We ran optB88-vdW on Ti5Ta in Cmmm and found that its density of states N(E) averaged over approximately EF ± 0.2 eV is 2.072 states/eV per atom.
When ZnCd5SSe5 in R3 ((0001)-plane biaxial strain: +1%) is calculated with PET-OMAD-S (machine-learned potential), the strain energy is 1.425 meV/atom and the average in-plane normal stress (+ tensile, − compressive) is 0.872 GPa.
We ran DFT-r2SCAN on Pt3Ir in Pm-3m (constrained to the IrRh3 lattice) and found that its computed energy gap is 0.00 eV.
We ran SevenNet-0 (machine-learned potential) on Sr3Ca3CoCu2Al3 in Cm and found that its average volume per atom is 30.7 Å³/atom.
When SnTaTi2 in Cmcm is calculated with MACE-MPA-0 (machine-learned potential) (remark: without LO-TO splitting), the highest Γ-point phonon frequency is 219 cm^-1.
When Ni6GeAs in P4/mmm (on the lattice of Ni6SnAs) is calculated with HSE12s, the density of states N(E) averaged over approximately EF ± 0.2 eV is 0.421 states/eV per atom.
When strontium aluminum tantalate (Sr2AlTaO6) in C2/m is calculated with OFR2, the computed minimum direct band gap is 3.694 eV.
When TiBaN2 in P4/nmm is calculated with DFT-r2SCAN, the average volume per atom is 16.0 Å³/atom.
We ran DFT-HSE06 on AlCd2AgTe4 in I-42m ((001)-plane biaxial strain: +1.5%) and found that its perpendicular strain ε⊥ along the (001) normal is -1.978 %.
We ran PET-OMAD-S+D3(BJ) (machine-learned potential) on WMoSe4 in Cm (remark: without LO-TO splitting) and found that its highest Γ-point phonon frequency is 346 cm^-1.
We ran rVV10 on ZrS2 in P63mc (+1% uniaxial strain along [11-20]) and found that its strain energy is 0.865 meV/atom and its applied uniaxial stress (σ > 0 for tension) is 1.177 GPa.
When PbGe3Si2N8 in R3m is calculated with DFT-PBEsol, the bulk elastic modulus is 227 GPa.
We ran MS1 on ordered LaOBr0.5I0.5 in P4mm and found that its computed minimum direct band gap is 3.941 eV.
We ran r²SCAN+rVV10 on MnCs2Cl5Br in I4mm (remark: doubtful) and found that its mh* (harmonic average over directions) is 1.361 m0.
We ran DFT-HSE06 on CuAgPS4 in I-4 ((001)-plane biaxial strain: -3%) and found that its density of states N(E) averaged over approximately EF ± 0.2 eV is 0.594 states/eV per atom, its strain energy is 4.999 meV/atom and its average in-plane normal stress (+ tensile, − compressive) is -1.133 GPa.
When Al3Ga2Ta in P-4m2 is calculated with mBEEF, the computed energy gap is 0.00 eV.
When NaCaBN2 in I-4m2 is calculated with PBE0, the computed energy gap is 3.72 eV.
When ordered Mg0.25Hg0.75O in I4/mmm is calculated with MACE-MPA-0 (machine-learned potential), the polycrystalline shear modulus in the Voigt-Reuss-Hill approximation is 23.70 GPa, the polycrystalline Young's modulus (Hill) is 66.01 GPa, the C11 is 154.5 GPa, the C12 is 136.5 GPa, the C13 is 89.04 GPa and the C33 is 90.75 GPa.
When In2LiPd in Fm-3m is calculated with DFT-PBEsol, the density of states N(E) averaged over approximately EF ± 0.2 eV is 0.265 states/eV per atom, the average band velocity magnitude at EF is 10.37 10⁵ m/s, the direction-averaged Drude plasma frequency is 6.801 eV and the ρ × λ (directional average) is 12.30 10⁻¹⁶ Ω m².
When RuTi3 in Cmcm is calculated with BEEF-vdW, the computed energy gap is 0.00 eV.
When ZnSr2Se2F2 in P-4m2 is calculated with WC, the polycrystalline shear modulus in the Voigt-Reuss-Hill approximation is 32.71 GPa, the polycrystalline Young's modulus (Hill) is 82.77 GPa, the C11 is 119.0 GPa, the C12 is 25.64 GPa and the C13 is 42.18 GPa.
When Cu2ZnSnSeTe3 in Cm is calculated with SCAN (remark: doubtful: it includes the strain energy of another functional's geometry), the enthalpy of formation is -0.26 eV atom⁻¹.
We ran HSE12 on InTi3B in Pm-3m and found that its computed energy gap is 0.00 eV.
When W3Ta5 in Cmmm is calculated with HSEsol, the computed energy gap is 0.00 eV.